Calculated properties

With optB88-vdW//rev-vdW-DF2, we obtain for the reaction Al(EtCp)Cl2* → Al(EtCp)Cl* + Cl* on Al/Ir-terminated IrAl(110) (remark: the same calculation in rev-vdW-DF2 missed its lab check; an adsorbate's ring lies on the surface, and has nearly left its metal) an activation energy (Ea) relative to the adsorbed reactant state of 0.45 eV.
With ωB97M-V//ωB97X-D3(BJ), we obtain for gaseous Ni(OH)Cl a ground-state multiplicity of 3.
With ωB97M-V/SMD//B3LYP-D4 with 12 explicit outer waters, we obtain for the ligand exchange reaction [In(H2O)6]³⁺ + CN⁻ → [In(CN)(H2O)5]²⁺ + H2O in water (ligand, in any protonation state: cyanide) (remark: this method missed its lab check; the method's mean absolute error on like measurements is 2.5 log units) a decadic logarithm of the complexation constant at 25 °C of 8.6 and a standard Gibbs free energy of reaction at 25 °C of -49.3 kJ mol⁻¹.
With DFT-HSE06, we obtain for Si on Ga's site with added H near the interface of Al2O3 on Al0.25Ga0.75N(0001) (3.4 Å into the Al0.25Ga0.75N from interface 1, the Ga face, (0001), of Al0.25Ga0.75N against Al2O3) (remark: one site in one model; not checked against measurements) a binding energy relative to an isolated H atom with the Fermi level at the conduction band minimum of Al0.25Ga0.75N (positive = bound) of 1.46 eV.
With r2SCAN+rVV10//rev-vdW-DF2, we obtain for the reaction NiCp(NO)* → Ni(Cp)* + NO* on Al/Ni-terminated NiAl(110) precovered with 2.1 CH3CH(CH2)CH3 per nm² (0.94 nm² cell) (remark: the same calculation in rev-vdW-DF2 missed its lab check on clean surfaces' barriers) an activation energy (Ea) relative to the adsorbed reactant state of 0.92 eV, a TS energy vs. gas-phase reactant of -1.91 eV and a change in transition-state energy from the clean surface, with both energies relative to the gas of -0.04 eV.
With binary-encounter-Bethe (BEB) theory on G0W0 levels//ωB97X-D3(BJ), we obtain for gaseous SiH(NEt2) (name: (diethylamido)hydridosilicon) (remark: not checked against measurements) a Maxwellian electron-impact ionization rate coefficient at Te = 2 eV of 7.2e-16 m³/s, a Maxwellian electron-impact ionization rate coefficient at Te = 3 eV of 4.9e-15 m³/s, a Maxwellian electron-impact ionization rate coefficient at Te = 5 eV of 2.8e-14 m³/s and a Maxwellian electron-impact ionization rate coefficient at Te = 10 eV of 1.4e-13 m³/s.
Calculations on F_i at the C core of the Lomer edge dislocation in SiC in F-43m (Burgers vector 1/2⟨110⟩, line along ⟨110⟩, glide plane (001), core structure: 5/7 ring, one defect per 12.3 Å of line) with DFT-r2SCAN (remark: the crystal between the cell's cores is strongly sheared) yield a distance between fluorine and its closest atom in the bulk, charge +1 of 1.52 Å and a net charge on the fluorine atom from Löwdin population analysis, for the bulk defect with total charge +1 of -0.26 e.
With r2SCAN with half a core hole, we obtain for an O atom (neighbours In at 2.02 Å (which has 4 O), In at 2.07 Å (5 O), In at 2.19 Å (5 O); 2.58 Å from the defect) at an O vacancy (charge +2; the missing O was bonded to 4 In; nearest metals In at 2.3 Å, In at 2.5 Å, In at 2.6 Å, In at 2.9 Å and In at 3.2 Å) in amorphous mixed oxide of indium, gallium and zinc in the atomic proportions 3:2:1 (1 eV broadening, energy scale calibrated to ZnO's measured peak) (remark: such values missed their lab check; a learned potential made the glass) a photon energy at which the O K-edge absorption cross section first reaches 0.25 Mb of 530.52 eV, an O K-edge XAS centroid (528–548 eV) of 538.15 eV, an energy of the 1st of 3 peaks in the oxygen K-edge X-ray absorption spectrum of 532.5 eV, an E_peak (O K-edge XAS, 2nd of 3 peaks) of 536.0 eV and an energy of the 3rd of 3 peaks in the O K-edge XAS spectrum of 540.1 eV.